Compound & Case & Functional & Remark & Result \\
\hline
C dangling bond back-bonded to three Si atoms near the Al$_2$O$_3$/4H-SiC(0001) interface & 1.0 Å into the 4H-SiC from interface 2, the C face, (000-1), of 4H-SiC against Al2O3, total charge +1, reaction: among the atoms of C-H + H on an anion, a step that breaks C-H, O-Al and O-H and forms C-H, O-H and Al-O & DFT (r2SCAN) & one path at one site in one model; not checked against measurements & reaction energy (final less initial state) 0.49 eV \\
NH3 adsorbed on α-cristobalite SiO2(101) with 4.9 Si-CH3 per nm² & coverage 0.61 per nm², intact & RPBE-D3//r2SCAN+rVV10 & not checked against measurements & adsorption energy (negative if bound) -0.27 eV \\